Simulation summary

r2SCAN+SOC predicts that MgScTi2N [P4/mmm] has a formation energy of -0.8 eV per atom.
WC gives AgZn2AlS4 [I-42m] (remark: doubtful: it includes the strain energy of another functional's geometry) a formation energy of -0.8 eV per atom.
LDA gives ordered PdGe0.4Si0.6 [P4/mmm] (remark: doubtful: it includes the strain energy of another functional's geometry) a formation energy of -0.3 eV per atom.
LAK gives CoAgSn4 [P4/mmm] a formation energy of 0.3 eV per atom.